First-principles data

According to DD-PBE0 on HSE06 geometries, the Si_Ge–S_Ge center in diamond-cubic Ge (#227) (at the measured lattice, charge +1, spin 1/2, about Cs symmetry, nucleus: S with 1 Si at 2.26 Å and 2 Ge at 2.45 Å, part of the defect, 2.97 Å from the atom with the most spin) (remark: the isotropic part lacks core polarization) has a ³³S hfcc a_iso of 125 MHz and an anisotropic ³³S hyperfine parameter b (A∥ = a + 2b) of 6.68 MHz.
According to r2SCAN on HSE06 geometries, the S_O–Na_Zn center in wurtzite ZnO (#186) (charge 0, spin 1/2, about C3v symmetry, nucleus: S with 3 Zn at 2.28 Å and 1 Na at 2.60 Å, part of the defect and with the most spin) (remark: this charge is never the stable one; the isotropic part lacks core polarization) has a ³³S hfcc a_iso of 28.7 MHz and an anisotropic ³³S hyperfine parameter b (A∥ = a + 2b) of 38.0 MHz.
According to DD-PBE0 on HSE06 geometries, S_C in cubic C (#227) (charge -1, spin 1/2, about C2v symmetry, nucleus: S with 4 C at 1.71 to 1.80 Å, part of the defect and with the most spin) (remark: probably depends on the cell's size; the isotropic part lacks core polarization) has a ³³S hfcc a_iso of 16.7 MHz and an anisotropic ³³S hyperfine parameter b (A∥ = a + 2b) of 24.3 MHz.
At the r2SCAN on HSE06 geometries level, the S_O–N_O center in baddeleyite-type HfO2 (charge 0, spin 1/2, on the O site with 4 Hf at a mean 2.20 Å and the O site with 3 Hf at a mean 2.08 Å, about C1 symmetry, nucleus: S with 5 Hf at 2.43 to 3.07 Å, 1 N at 2.49 Å and 3 O at 2.62 to 2.72 Å, part of the defect, 2.49 Å from the atom with the most spin) (remark: this charge is never the stable one; the isotropic part lacks core polarization) shows a ³³S hfcc a_iso of 78.3 MHz and an anisotropic ³³S hyperfine parameter b (A∥ = a + 2b) of 39.7 MHz.